First-principles data

* Ta5B2P (Fmmm), neutral Ta vacancy (4-fold site), 32-atom cell, from the pure elements: PET-OMAD-S (machine-learned potential) formation energy 2.53 eV
* NiY2N2 (I4/mmm, No. 139), (001) surface, film thickness 11.9 Å: r2SCAN meta-GGA work function 2.39 eV
* Zn2Pt2Ba (I4/mmm, No. 139), K_Ba defect, site fraction 1/5: r²SCAN+SOC density of states within about 0.4 eV of the Fermi level 0.355 states/eV per atom
* Mn4Ir7Ge6 (Im-3m), Mg substituting for Mn, 1 in 8: PBEsol+DMFT (remark: not the ground state) largest lasting moment of a d shell in the paramagnet 3.875 μB, largest instantaneous moment of a d shell 3.984 μB
* Ta2Nb2CN (P3m1), (11-20) surface, 9.3 Å film: DFT (PBEsol) surface energy 3.32 J/m²
* Pd12VY3 (P4/mmm, No. 123), neutral v_Y defect (site 1 of 2), simulation box of 32 atoms: r²SCAN+rVV10 density of states within about 0.4 eV of the Fermi level 0.688 states/eV per atom
* K2S2O5 (P21/m, No. 11): DFT-LDA (remark: doubtful: it includes the strain energy of another functional's geometry) formation energy -1.81 eV per atom [measured: formation enthalpy -1.784 eV/atom]
* Al3GaIn2Sb6 (P1, No. 1), Pb_Al defect (site 1 of 2), site fraction 1/9: r2SCAN meta-GGA (remark: doubtful) substitution energy 1.23 eV